DFT results

formula & symmetry & functional & remark & bulk over shear modulus & longitudinal sound speed [km/s] & transverse sound speed [km/s] & mean sound speed [km/s] & Debye temperature [K] & minimum lattice thermal conductivity [W/(m K)] \\
\hline
Sc6RuPd5 & Cmmm & r²SCAN & metallic, and in good metals electrons carry most of the heat & 3.28 & 5.00 & 2.33 & 2.62 & 300 & 0.80 \\
Ba3CaTa2O9 & P-3m1 & r²SCAN & - & 1.65 & 5.84 & 3.38 & 3.76 & 456 & 1.2 \\